1. GaEt3 adsorbed on hydroxylated rutile SnO2(110), with 4.7 terminal OH and 4.7 bridging OH per nm², coverage 0.78 per nm², intact: r2SCAN+rVV10 (remark: the gap nearly closes, so it's sensitive to the cell and method; at best metastable, as a reacted form is lower in r2SCAN+rVV10) shortest bond from adsorbate Ga to surface O 2.14 Å, largest change in Ga-C bond length on adsorption 0.030 Å
2. GaEt3 adsorbed on hydroxylated wurtzite ZnO(0001), with 5.6 bridging OH per nm², coverage 0.92 per nm², intact: r2SCAN+rVV10 (remark: the slab has an unscreened polarization field; at best metastable, as a reacted form is lower in r2SCAN+rVV10; a bond of the surface opens) shortest bond from adsorbate Ga to surface O 1.95 Å, largest change in Ga-C bond length on adsorption 0.048 Å, largest change in C-H bond length on adsorption 0.014 Å
3. GaMe3 adsorbed on hydroxylated hexagonal La2O3(0001), with 10.0 OH per nm², coverage 0.83 per nm², intact: r2SCAN+rVV10 (remark: one of several forms of this termination; the surface is metastable, as it has a lower form; a bond of the surface opens) shortest bond from adsorbate Ga to surface O 1.99 Å, largest change in Ga-C bond length on adsorption 0.042 Å
4. GaMe3 adsorbed on hydroxylated monoclinic HfO2(001), with 7.6 bridging OH per nm², coverage 0.95 per nm², intact: r2SCAN+rVV10 shortest bond from adsorbate Ga to surface O 2.06 Å, largest change in Ga-C bond length on adsorption 0.047 Å
5. GaEt3 adsorbed on Ru(0001), with a quarter layer of O in hcp hollows (2×2), coverage 0.99 per nm², intact: vdW-DF2 (remark: at best metastable, as a reacted form is lower in r2SCAN+rVV10) shortest bond from adsorbate Ga to surface O 2.24 Å
6. GaCl on α-cristobalite SiO₂(101) with 4.9 single silanols per nm², coverage 0.61 per nm², intact: r2SCAN+rVV10 shortest bond from adsorbate Ga to surface O 2.51 Å, shortest hydrogen bond (O-H···Cl, from the surface's H to the acceptor) 2.05 Å, largest change in Ga-Cl bond length on adsorption 0.147 Å
7. GaEt3 adsorbed on TiN(111), with a full layer of O in the places of the next N, and H on one O in three, coverage 1.08 per nm², intact: r2SCAN+rVV10 (remark: an idealized termination) shortest bond from adsorbate Ga to surface O 2.15 Å, largest change in Ga-C bond length on adsorption 0.036 Å
8. GaI3 adsorbed on hydroxylated α-Al2O3(0001), with 15.3 bridging OH per nm², coverage 0.73 per nm², intact: r2SCAN+rVV10 shortest bond from adsorbate Ga to surface O 1.93 Å, shortest hydrogen bond (O-H···I, from the surface's H to the acceptor) 2.49 Å, largest change in Ga-I bond length on adsorption 0.104 Å